* MoSSe [P-6m2], +1% [0001] uniaxial strain, lateral dimensions fixed: SevenNet-l3i5+D3(BJ) (machine-learned potential) strain energy Es 0.309 meV/atom, σ (uniaxial, tension positive) 0.507 GPa
* wurtzite GaAs, +3% (0001) biaxial strain: MS2 strain energy Es 20.98 meV/atom, mean in-plane stress σ∥ (positive = tensile) 4.611 GPa
* Cd4Zn2S3Se3 [P3m1], shear strain of +4.5% between the [11-20] and [0001] directions: PET-OMAD-S+D3(BJ) (machine-learned potential) strain energy Es 2.431 meV/atom, shear stress τ 0.725 GPa
* HfZr3O8 [P-4m2], +1.5% (001) biaxial strain: GGA-PBE strain energy Es 7.976 meV/atom, mean in-plane stress σ∥ (positive = tensile) 7.658 GPa
* NbAs [I41md], under uniaxial strain of +2.4% in the [001] direction: SevenNet-l3i5 (machine-learned potential) strain energy Es 3.538 meV/atom, σ (uniaxial, tension positive) 2.615 GPa
* C, sheet, -2% uniaxial strain in its plane, at right angles to a shortest lattice vector: LCBOP (force field) strain energy Es 10.58 meV/atom, uniaxial membrane stress (negative in compression) -6.522 N/m
* ScGe2SbTe5 [P3m1], -3% (0001) biaxial strain: rev-vdW-DF2 strain energy Es 14.56 meV/atom, mean in-plane stress σ∥ (positive = tensile) -2.731 GPa
* MgZnO2 [Cm], -3% (001) biaxial strain: PET-OMat-S+D3(BJ) (machine-learned potential) strain energy Es 12.63 meV/atom, mean in-plane stress σ∥ (positive = tensile) -5.702 GPa